ZrNbGa6 (space group No. 123) | DFT-PBEsol | magnetic moment per atom 0.0 Bohr magnetons per atom
LiScMo3O8 (space group No. 156) | r2SCAN+U | magnetic moment per atom 0.0 Bohr magnetons per atom
La5Mg (space group No. 12) | DFT-r2SCAN | magnetic moment per atom 0.0 Bohr magnetons per atom
Sr2PtZnGe2 (space group No. 187) | r2SCAN+rVV10 (remark: the magnetic order is undecided) | magnetic moment per atom 0.0 Bohr magnetons per atom
K2Sn3S6 (space group C2/m) | r2SCAN+rVV10 | magnetic moment per atom 0.0 Bohr magnetons per atom
Nb2BAs (space group No. 194) | DFT-PBEsol | magnetic moment per atom 0.0 Bohr magnetons per atom
1T-TaS2 | r2SCAN+rVV10 | magnetic moment per atom 0.0 Bohr magnetons per atom
KSnP (space group R-3m) | r2SCAN+rVV10 | magnetic moment per atom 0.0 Bohr magnetons per atom
LiNiSi2 (space group No. 63) | DFT-PBE | magnetic moment per atom 0.0 Bohr magnetons per atom
Pt3Bi2 (space group No. 166) | r2SCAN+rVV10 | magnetic moment per atom 0.0 Bohr magnetons per atom
SrMgSn2O6 (space group No. 146) | DFT-r2SCAN | magnetic moment per atom 0.0 Bohr magnetons per atom
Cd2SbBF4 (space group P212121) | r2SCAN+rVV10 | magnetic moment per atom 0.0 Bohr magnetons per atom
NaSn2Br5 (space group No. 15) | r2SCAN+rVV10 | magnetic moment per atom 0.0 Bohr magnetons per atom
CaNiPN (space group P4/nmm) | DFT-r2SCAN | magnetic moment per atom 0.0 Bohr magnetons per atom
I-Cu2WS4 | HSE06+D3 | magnetic moment per atom 0.0 Bohr magnetons per atom
RhHg2 (space group No. 139) | DFT-r2SCAN | magnetic moment per atom 0.0 Bohr magnetons per atom
SrCu2O2 (space group I41/amd) | DFT-HSE06 | magnetic moment per atom 0.0 Bohr magnetons per atom
Cu2MgHfSe4 (space group No. 6) | DFT-r2SCAN | magnetic moment per atom 0.0 Bohr magnetons per atom
Pd2AuH2 (space group No. 139) | DFT-r2SCAN | magnetic moment per atom 0.0 Bohr magnetons per atom
AsSeCl (space group No. 14) | HSE06+D3 | magnetic moment per atom 0.0 Bohr magnetons per atom
Bi3O2S2I (space group No. 107) | r2SCAN+rVV10 | magnetic moment per atom 0.0 Bohr magnetons per atom
CaCuH (space group Cmcm) | DFT-r2SCAN | magnetic moment per atom 0.0 Bohr magnetons per atom
Cs2AuCl (space group P4/mmm) | r2SCAN+rVV10 | magnetic moment per atom 0.0 Bohr magnetons per atom
SiO(SO4) (space group C2/c) | r2SCAN+rVV10 | magnetic moment per atom 0.0 Bohr magnetons per atom